First-principles data

r²SCAN run on amorphous 1:1:2 indium-gallium-zinc oxide, O atom (bonded to 1 In, 1 Ga and 1 Zn; to 1 In, 1 Ga and 3 Zn without the defect; 2.89 Å from the defect) at an O vacancy (charge +2; the missing O was bonded to 2 In and 2 Zn; nearest metals Zn at 1.7 Å, In at 2.6 Å, Ga at 3.0 Å, Zn at 3.1 Å and Zn at 3.2 Å) (remark: not checked against measurements; a learned potential made the glass; includes a lasting rearrangement of the glass; without the cell's charged background, about 0.2 eV higher per unit of positive charge; with the core hole its sign may differ) finished: initial-state O 1s binding-energy shift (relative to its element's mean in the defect-free film) = 0.62 eV, initial-state O 1s binding-energy shift (relative to the same atom without the defect) = 0.02 eV
r²SCAN run on amorphous 4:1:1 indium-gallium-zinc oxide, O atom (bonded to 2 In and 1 Ga; 2.87 Å from the defect) at interstitial H (charge -1; as a hydroxyl; nearest metals In at 2.6 Å, In at 2.6 Å, Zn at 2.7 Å, In at 2.8 Å and In at 2.8 Å) (remark: not checked against measurements; a learned potential made the glass; metals trap two of the electrons, and in HSE06 such forms are almost never as stable as charge +1; without the cell's charged background, about 0.2 eV higher per unit of positive charge; with the core hole its sign may differ) finished: initial-state O 1s binding-energy shift (relative to its element's mean in the defect-free film) = -0.17 eV, initial-state O 1s binding-energy shift (relative to the same atom without the defect) = -0.34 eV
r²SCAN run on amorphous InGaZnO4 (cooled at 3 K/ps), O atom (bonded to 3 Ga; 3.68 Å from the defect) at interstitial H (charge +1; as a hydroxyl; nearest metals In at 2.5 Å, In at 2.7 Å, In at 2.7 Å, Zn at 2.7 Å and Ga at 2.7 Å) (remark: not checked against measurements; a learned potential made the glass; without the cell's charged background, about 0.2 eV higher per unit of positive charge; with the core hole its sign may differ) finished: initial-state O 1s binding-energy shift (relative to its element's mean in the defect-free film) = 0.92 eV, initial-state O 1s binding-energy shift (relative to the same atom without the defect) = 0.10 eV
r²SCAN run on amorphous In-Ga-Zn oxide (In:Ga:Zn = 1:4:1), O atom (bonded to 2 Ga and 1 Zn; 3.51 Å from the defect) at interstitial H (charge -1; as a hydroxyl; nearest metals Ga at 2.4 Å, Zn at 2.6 Å, In at 2.8 Å, In at 2.9 Å and Ga at 3.2 Å) (remark: not checked against measurements; a learned potential made the glass; metals trap two of the electrons, and in HSE06 such forms are almost never as stable as charge +1; without the cell's charged background, about 0.2 eV higher per unit of positive charge; with the core hole its sign may differ) finished: initial-state O 1s binding-energy shift (relative to its element's mean in the defect-free film) = 0.09 eV, initial-state O 1s binding-energy shift (relative to the same atom without the defect) = 0.07 eV
r²SCAN run on amorphous 4:2:3 indium-gallium-zinc oxide, O atom (bonded to 1 In, 1 Ga and 1 Zn; 3.48 Å from the defect) at an O vacancy holding one H (charge +1; as H on metal; the missing O was bonded to 2 In and 2 Zn; nearest metals In at 2.0 Å, Zn at 2.2 Å, In at 2.3 Å, Zn at 2.6 Å and In at 3.4 Å) (remark: not checked against measurements; a learned potential made the glass; without the cell's charged background, about 0.2 eV higher per unit of positive charge; with the core hole its sign may differ) finished: initial-state O 1s binding-energy shift (relative to its element's mean in the defect-free film) = -0.01 eV, initial-state O 1s binding-energy shift (relative to the same atom without the defect) = -0.04 eV
r²SCAN run on Ga2O3 in the amorphous phase, O atom (bonded to 3 Ga; 3.98 Å from the defect) at an O vacancy (charge 0; the missing O was bonded to 3 Ga; nearest metals Ga at 1.5 Å, Ga at 1.7 Å, Ga at 2.0 Å, Ga at 2.8 Å and Ga at 3.1 Å) (remark: not checked against measurements; a learned potential made the glass; with the core hole its sign may differ) finished: initial-state O 1s binding-energy shift (relative to its element's mean in the defect-free film) = -0.45 eV, initial-state O 1s binding-energy shift (relative to the same atom without the defect) = 0.00 eV
r²SCAN run on amorphous ternary oxide containing indium and zinc in a mole ratio of 2 to 1, O atom (bonded to 3 In and 1 Zn; 2.73 Å from the defect) at an O vacancy holding one H (charge -1; as H on metal; the missing O was bonded to 3 In and 1 Zn; nearest metals Zn at 1.8 Å, In at 1.8 Å, In at 2.2 Å, Zn at 2.9 Å and In at 3.2 Å) (remark: not checked against measurements; a learned potential made the glass; it may ionize in a larger cell; metals trap two of the electrons, and in HSE06 such forms are almost never as stable as charge +1; without the cell's charged background, about 0.2 eV higher per unit of positive charge; with the core hole its sign may differ) finished: initial-state O 1s binding-energy shift (relative to its element's mean in the defect-free film) = -0.10 eV, initial-state O 1s binding-energy shift (relative to the same atom without the defect) = 0.03 eV
r²SCAN run on amorphous 1:2:1 indium-gallium-zinc oxide, O atom (bonded to 1 In and 2 Ga; 3.85 Å from the defect) at interstitial H (charge -1; as a hydroxyl; nearest metals Ga at 2.3 Å, In at 2.4 Å, Ga at 2.6 Å, Zn at 2.6 Å and In at 2.6 Å) (remark: not checked against measurements; a learned potential made the glass; metals trap two of the electrons, and in HSE06 such forms are almost never as stable as charge +1; includes a lasting rearrangement of the glass; without the cell's charged background, about 0.2 eV higher per unit of positive charge; with the core hole its sign may differ) finished: initial-state O 1s binding-energy shift (relative to its element's mean in the defect-free film) = -0.04 eV, initial-state O 1s binding-energy shift (relative to the same atom without the defect) = 0.05 eV
r²SCAN run on amorphous 2:2:1 indium-gallium-zinc oxide, O atom (bonded to 1 In and 2 Ga; 3.29 Å from the defect) at interstitial H (charge +1; as a hydroxyl; nearest metals In at 2.6 Å, Ga at 2.6 Å, In at 2.7 Å, Ga at 2.7 Å and Ga at 3.0 Å) (remark: not checked against measurements; a learned potential made the glass; without the cell's charged background, about 0.2 eV higher per unit of positive charge; with the core hole its sign may differ) finished: initial-state O 1s binding-energy shift (relative to its element's mean in the defect-free film) = 0.62 eV, initial-state O 1s binding-energy shift (relative to the same atom without the defect) = 0.09 eV
r²SCAN run on amorphous ternary oxide containing gallium and zinc in a mole ratio of 2 to 1, O atom (bonded to 4 Ga; to 3 Ga without the defect; 2.56 Å from the defect) at interstitial H (charge -1; as a hydroxyl; nearest metals Ga at 2.5 Å, Ga at 2.5 Å, Zn at 2.9 Å, Ga at 3.0 Å and Ga at 3.2 Å) (remark: not checked against measurements; a learned potential made the glass; metals trap two of the electrons, and in HSE06 such forms are almost never as stable as charge +1; includes a lasting rearrangement of the glass; without the cell's charged background, about 0.2 eV higher per unit of positive charge; with the core hole its sign may differ) finished: initial-state O 1s binding-energy shift (relative to its element's mean in the defect-free film) = 0.22 eV, initial-state O 1s binding-energy shift (relative to the same atom without the defect) = -0.22 eV
r²SCAN run on amorphous In-Ga-Zn oxide (In:Ga:Zn = 3:1:1), O atom (bonded to 4 In; 3.80 Å from the defect) at interstitial H (charge -1; as a hydroxyl; nearest metals In at 2.4 Å, In at 2.5 Å, In at 2.9 Å, Ga at 2.9 Å and Ga at 3.3 Å) (remark: not checked against measurements; a learned potential made the glass; metals trap two of the electrons, and in HSE06 such forms are almost never as stable as charge +1; without the cell's charged background, about 0.2 eV higher per unit of positive charge; with the core hole its sign may differ) finished: initial-state O 1s binding-energy shift (relative to its element's mean in the defect-free film) = 0.10 eV, initial-state O 1s binding-energy shift (relative to the same atom without the defect) = -0.15 eV
r²SCAN run on amorphous 1:1:4 indium-gallium-zinc oxide, O atom (bonded to 1 In, 1 Ga and 2 Zn; 2.62 Å from the defect) at interstitial H (charge -1; as a hydroxyl; nearest metals Zn at 2.3 Å, In at 2.6 Å, Ga at 2.7 Å, In at 2.8 Å and Ga at 2.8 Å) (remark: not checked against measurements; a learned potential made the glass; it may ionize in a larger cell; metals trap two of the electrons, and in HSE06 such forms are almost never as stable as charge +1; without the cell's charged background, about 0.2 eV higher per unit of positive charge; with the core hole its sign may differ) finished: initial-state O 1s binding-energy shift (relative to its element's mean in the defect-free film) = -0.25 eV, initial-state O 1s binding-energy shift (relative to the same atom without the defect) = -0.29 eV
r²SCAN run on amorphous In-Ga oxide (In:Ga = 3:1), O atom (bonded to 4 In; 2.69 Å from the defect) at interstitial H (charge +1; as a hydroxyl; nearest metals Ga at 2.3 Å, In at 2.6 Å, In at 2.8 Å, In at 3.0 Å and In at 3.0 Å) (remark: not checked against measurements; a learned potential made the glass; without the cell's charged background, about 0.2 eV higher per unit of positive charge; with the core hole its sign may differ) finished: initial-state O 1s binding-energy shift (relative to its element's mean in the defect-free film) = 0.43 eV, initial-state O 1s binding-energy shift (relative to the same atom without the defect) = -0.08 eV
r²SCAN run on amorphous ternary oxide containing indium and gallium in a mole ratio of 1 to 5, O atom (bonded to 3 Ga; 2.63 Å from the defect) at an O vacancy holding one H (charge -1; as H on metal; the missing O was bonded to 3 Ga; nearest metals Ga at 1.6 Å, In at 1.8 Å, Ga at 2.1 Å, Ga at 3.1 Å and Ga at 3.4 Å) (remark: not checked against measurements; a learned potential made the glass; metals trap two of the electrons, and in HSE06 such forms are almost never as stable as charge +1; without the cell's charged background, about 0.2 eV higher per unit of positive charge; with the core hole its sign may differ) finished: initial-state O 1s binding-energy shift (relative to its element's mean in the defect-free film) = 0.10 eV, initial-state O 1s binding-energy shift (relative to the same atom without the defect) = 0.06 eV
r²SCAN run on amorphous 5:1:3 indium-gallium-zinc oxide, O atom (bonded to 2 In and 1 Zn; 2.58 Å from the defect) at interstitial H (charge -1; as H on metal; nearest metals In at 1.8 Å, Zn at 1.9 Å, In at 2.3 Å, Ga at 2.5 Å and Zn at 3.4 Å) (remark: not checked against measurements; a learned potential made the glass; usually not the lowest form at this charge; without the cell's charged background, about 0.2 eV higher per unit of positive charge; with the core hole its sign may differ) finished: initial-state O 1s binding-energy shift (relative to its element's mean in the defect-free film) = -0.80 eV, initial-state O 1s binding-energy shift (relative to the same atom without the defect) = -0.04 eV
r²SCAN run on amorphous 2:1:2 indium-gallium-zinc oxide, O atom (bonded to 2 Ga and 2 Zn; 3.01 Å from the defect) at interstitial H (charge +1; as a hydroxyl; nearest metals In at 2.5 Å, Ga at 2.7 Å, In at 2.7 Å, In at 2.9 Å and Ga at 2.9 Å) (remark: not checked against measurements; a learned potential made the glass; without the cell's charged background, about 0.2 eV higher per unit of positive charge; with the core hole its sign may differ) finished: initial-state O 1s binding-energy shift (relative to its element's mean in the defect-free film) = 0.46 eV, initial-state O 1s binding-energy shift (relative to the same atom without the defect) = 0.06 eV
r²SCAN run on amorphous ternary oxide containing indium and zinc in a mole ratio of 1 to 3, O atom (bonded to 2 In and 2 Zn; 3.81 Å from the defect) at an O vacancy holding two H (charge +2; as one H on metal and a hydroxyl; the missing O was bonded to 2 In and 2 Zn; nearest metals Zn at 1.8 Å, Zn at 2.3 Å, In at 2.5 Å, In at 2.6 Å and Zn at 2.8 Å) (remark: not checked against measurements; a learned potential made the glass; without the cell's charged background, about 0.2 eV higher per unit of positive charge; with the core hole its sign may differ) finished: initial-state O 1s binding-energy shift (relative to its element's mean in the defect-free film) = -0.12 eV, initial-state O 1s binding-energy shift (relative to the same atom without the defect) = -0.03 eV
r²SCAN run on amorphous 10:1:1 indium-gallium-zinc oxide, O atom (bonded to 4 In; 3.61 Å from the defect) at interstitial H (charge -1; as H on metal; nearest metals In at 1.8 Å, In at 1.9 Å, Ga at 3.1 Å, Ga at 3.3 Å and In at 3.3 Å) (remark: not checked against measurements; a learned potential made the glass; usually not the lowest form at this charge; includes a lasting rearrangement of the glass; without the cell's charged background, about 0.2 eV higher per unit of positive charge; with the core hole its sign may differ) finished: initial-state O 1s binding-energy shift (relative to its element's mean in the defect-free film) = -0.01 eV, initial-state O 1s binding-energy shift (relative to the same atom without the defect) = -0.11 eV
r²SCAN run on amorphous In-Zn oxide (In:Zn = 1:2), O atom (bonded to 1 In and 3 Zn; 3.42 Å from the defect) at an O vacancy holding two H (charge 0; as two H on metals; the missing O was bonded to 4 In; nearest metals In at 2.3 Å, In at 2.6 Å, In at 2.6 Å, In at 2.8 Å and Zn at 3.0 Å) (remark: not checked against measurements; a learned potential made the glass; with the core hole its sign may differ) finished: initial-state O 1s binding-energy shift (relative to its element's mean in the defect-free film) = -0.08 eV, initial-state O 1s binding-energy shift (relative to the same atom without the defect) = -0.01 eV
r²SCAN run on amorphous 1:3:6 indium-gallium-zinc oxide, O atom (neighbours Ga at 1.83 Å (which has 4 O), Zn at 1.85 Å (3 O), Zn at 1.94 Å (3 O); 2.5 Å from the defect) at an O vacancy holding one H (charge +1; as H on metal; the missing O was bonded to 2 Ga and 1 Zn; nearest metals Ga at 1.8 Å, Zn at 2.3 Å, Ga at 2.3 Å, Zn at 3.1 Å and Ga at 3.1 Å) (remark: not checked against measurements; a learned potential made the glass; without the cell's charged background, about 0.2 eV higher per unit of positive charge; with the core hole its sign may differ) finished: initial-state O 1s binding-energy shift (relative to its element's mean in the defect-free film) = 0.20 eV, initial-state O 1s binding-energy shift (relative to the same atom without the defect) = 0.46 eV
r²SCAN run on amorphous 2:1:1 indium-gallium-zinc oxide, O atom (bonded to 2 In and 1 Zn; to 3 In and 1 Zn without the defect; 3.84 Å from the defect) at interstitial H (charge -1; as a hydroxyl; nearest metals Zn at 2.4 Å, Ga at 2.9 Å, In at 2.9 Å, In at 2.9 Å and In at 3.0 Å) (remark: not checked against measurements; a learned potential made the glass; it may ionize in a larger cell; metals trap two of the electrons, and in HSE06 such forms are almost never as stable as charge +1; without the cell's charged background, about 0.2 eV higher per unit of positive charge; with the core hole its sign may differ) finished: initial-state O 1s binding-energy shift (relative to its element's mean in the defect-free film) = -0.70 eV, initial-state O 1s binding-energy shift (relative to the same atom without the defect) = -0.53 eV
r²SCAN run on amorphous In-Ga-Zn oxide (In:Ga:Zn = 2:3:1), O atom (bonded to 2 Ga; 2.65 Å from the defect) at interstitial H (charge -1; as H on metal; nearest metals Ga at 1.5 Å, Ga at 1.9 Å, Ga at 3.1 Å, Ga at 3.6 Å and In at 3.8 Å) (remark: not checked against measurements; a learned potential made the glass; usually not the lowest form at this charge; includes a lasting rearrangement of the glass; without the cell's charged background, about 0.2 eV higher per unit of positive charge; with the core hole its sign may differ) finished: initial-state O 1s binding-energy shift (relative to its element's mean in the defect-free film) = -0.85 eV, initial-state O 1s binding-energy shift (relative to the same atom without the defect) = -0.13 eV
r²SCAN run on amorphous Ga-Zn oxide (Ga:Zn = 1:2), O atom (bonded to 1 Ga and 3 Zn; 3.16 Å from the defect) at interstitial H (charge +1; as a hydroxyl; nearest metals Zn at 2.5 Å, Zn at 2.5 Å, Zn at 2.5 Å, Zn at 2.9 Å and Ga at 2.9 Å) (remark: not checked against measurements; a learned potential made the glass; without the cell's charged background, about 0.2 eV higher per unit of positive charge; with the core hole its sign may differ) finished: initial-state O 1s binding-energy shift (relative to its element's mean in the defect-free film) = 0.95 eV, initial-state O 1s binding-energy shift (relative to the same atom without the defect) = 0.04 eV
r²SCAN run on amorphous In-Ga-Zn oxide (In:Ga:Zn = 5:1:6), O atom (bonded to 1 Ga and 3 Zn; 2.75 Å from the defect) at an O vacancy holding one H (charge +1; as H on metal; the missing O was bonded to 1 In, 1 Ga and 1 Zn; nearest metals Ga at 1.8 Å, In at 2.0 Å, Zn at 2.8 Å, In at 3.4 Å and Zn at 3.7 Å) (remark: not checked against measurements; a learned potential made the glass; without the cell's charged background, about 0.2 eV higher per unit of positive charge; with the core hole its sign may differ) finished: initial-state O 1s binding-energy shift (relative to its element's mean in the defect-free film) = 0.39 eV, initial-state O 1s binding-energy shift (relative to the same atom without the defect) = 0.14 eV